DFT results

transition-state theory on HSE06-D3(BJ)//r2SCAN+rVV10 run on amorphous HfO₂ surface with an OH density of 6.7 nm⁻², HfCl4 adsorbed on a full inhibitor layer of butyltrihydroxysilane (bound by Si(nBu)(OH)3 + OH* → SiC4H11O3* + H2O; 4.2 per nm²), 1.19 nm² supercell (remark: not checked against measurements; one patch of a glass that a learned potential made; the reference layer relaxed to a lower form; with estimated vibrations) finished: Arrhenius activation energy for molecular desorption (250 °C) = 0.53 eV, decadic logarithm of the molecular desorption rate constant in s⁻¹ at 150 °C = 10.1, decadic logarithm of the molecular desorption rate constant in s⁻¹ at 250 °C = 11.4, decadic logarithm of the molecular desorption rate constant in s⁻¹ at 350 °C = 12.2
r2SCAN+rVV10 run on native oxide of molybdenum, modeled as amorphous MoO₃ with 4.1 OH per nm², tricarbonyl(trimethylenemethane)ruthenium adsorbed on a full inhibitor layer of butanethiol (bound by BuSH + OH* → C4H9S* + H2O; 4.1 per nm²), 1.46 nm² supercell (remark: one patch of a glass that a learned potential made) finished: nearest-neighbor distance from the molecule's H to surface O = 2.52 Å, vertical position of the precursor's Ru atom relative to the topmost non-hydrogen atom of the unperturbed layer, positive above = -0.2 Å, Q_Bader(adsorbate) = -0.01 e
rev-vdW-DF2//r2SCAN+rVV10 run on clean TiN(100), reaction [CHO2]* + Mo(CO)6 → [CHO2]Mo(CO)5* + CO at a full inhibitor layer of HCOOH (bound by HCOOH → CHO2* + ½ H2; 5.6 per nm²), less one molecule per cell,, 1.78 nm² supercell (remark: not checked against measurements; from a constrained structure, not a true saddle; its electronic state is in doubt) finished: Ea from the adsorbed state = 1.65 eV
transition-state theory on HSE06-D3(BJ)//r2SCAN+rVV10 run on α-cristobalite SiO₂(101) surface with 4.9 NH₂ groups per nm², reaction N-H* + HfCp(NMe2)3 → N-Hf(C5H5)(NMe2)2* + HNMe2 (HfCp(NMe2)3 = (cyclopentadienyl)tris(dimethylamido)hafnium), surface cell area 1.63 nm², p = 10 Pa (remark: r2SCAN+rVV10 missed its lab check on sticking probabilities; the slab has a lower form; the surface is metastable, as it has a lower form) finished: Arrhenius activation energy Ea with the adsorbed state as initial state, T = 250 °C = 0.48 eV, log k (base 10, k in s⁻¹) for the surface reaction from the adsorbed state at 250 °C = 6.2, log10 of the backward rate constant (s⁻¹) at 250 °C = 9.4, log10 of the reaction probability per surface collision at 250 °C = -4.6
optB88-vdW//r2SCAN+rVV10 run on amorphous TiO2 with 4.1 OH per nm², reaction Ru(acac)2(CO)2 → Ru(acac)2(CO)* + CO (Ru(acac)2(CO)2 = bis(acetylacetonato)dicarbonylruthenium), 1.46 nm² cell (remark: r2SCAN+rVV10 missed its lab check on barriers; one patch of a glass that a learned potential made) finished: transition-state level, with the zero of energy at the separated reactants = 0.10 eV, largest step barrier relative to a minimum on the path = 1.77 eV
r2SCAN+rVV10 run on wz-CoO(0001) with 5.7 bridging OH nm⁻², as a model of the native oxide on cobalt, reaction O-H* + Hf(NO3)4 → O-Hf(NO3)3* + HNO3, 1.40 nm² supercell (remark: this method missed its lab check on barriers; a lower path may exist; includes a rearrangement of the surface; the adsorbed molecule has a nearly broken bond) finished: Ea from the adsorbed state = 1.25 eV
transition-state theory on rev-vdW-DF2//r2SCAN+rVV10 run on clean Cu(111), reaction C8H20NSi* → CH2* + C7H18NSi* at a full inhibitor layer of butyl(dimethylamino)dimethylsilane (bound by SiMe2(nBu)(NMe2) → SiC8H20N* + ½ H2; 1.3 per nm²), 1.48 nm² supercell (remark: r2SCAN+rVV10 missed its lab check on layers' densities and losses; an unconfirmed saddle; other bonds change too; the saddle may be that of another motion; with estimated vibrations) finished: Arrhenius activation energy Ea,f of the forward step, T = 250 °C = 1.60 eV, lg(k_forward/s⁻¹) at 250 °C = -1.9, log10 of the site-normalized forward reaction rate in s⁻¹ at 250 °C, treating the reaction as irreversible = -1.9
optB88-vdW//r2SCAN+rVV10 run on clean W(110), reaction [C6H5N]H* + Hf(NMe2)4 → [C6H5N]Hf(NMe2)3* + HNMe2 (Hf(NMe2)4 = tetrakis(dimethylamido)hafnium) at a full inhibitor layer of aniline (bound by aniline → C6H6N* + ½ H2; 2.7 per nm²), 1.48 nm² supercell (remark: not checked against measurements) finished: transition-state level, with the zero of energy at the separated reactants = -0.01 eV, Ea from the adsorbed state = 1.11 eV, final-state energy with products adsorbed, relative to reactants at infinite separation = -0.99 eV, E(separated products) − E(separated reactants) = -0.63 eV